{"formula": "Au3In2Sn", "sg": "R32", "xc": "DFT-HSE06", "lowest optical phonon at the zone centre (negative if imaginary) [cm⁻¹]": 27.33}
{"formula": "tetragonal MgZn2O3", "sg": "I4/mmm", "case": "+2.25% biaxial strain parallel to (001)", "xc": "DFT-PBEsol", "energy relative to the unstrained cell [meV/atom]": 6.274, "mean in-plane stress, positive in tension [GPa]": 5.005}
{"formula": "SnGe3", "sg": "Pmn21", "xc": "vdW-DF3-opt2", "volume [Å³ per atom]": 26.1}
{"formula": "Al3B2P5", "sg": "Imm2", "xc": "DFT-r2SCAN", "formation energy [eV per atom]": -0.44}